PET-OMat-S+D3(BJ) (machine-learned potential) predicts that In3Al2P3Sb2 (R3m) has an atomic volume of 26.8 Å³ per atom.
SevenNet-l3i5 (machine-learned potential) predicts that Co5In2Ni (Cm) has an atomic volume of 14.0 Å³ per atom.
DFT (PBEsol) predicts that Cs2PdH4 (I4/mmm) has an atomic volume of 23.6 Å³ per atom.
PET-OMAD-S (machine-learned potential) predicts that Pb6Sn6S8Te3Se (Cm) has an atomic volume of 26.7 Å³ per atom.
DFT (PBEsol) predicts that IrSnSe (P21/c) has an atomic volume of 20.0 Å³ per atom.
DFT (r2SCAN) predicts that Fe5Ir4 (I4/mmm) (remark: not the ground state) has an atomic volume of 13.2 Å³ per atom.
DFT (PBEsol) predicts that Ni4Au2Cu2Ag (Cm) has an atomic volume of 12.8 Å³ per atom.
DFT (PBEsol) predicts that HfZrTi6Mn4 (I4/mmm) has an atomic volume of 14.8 Å³ per atom.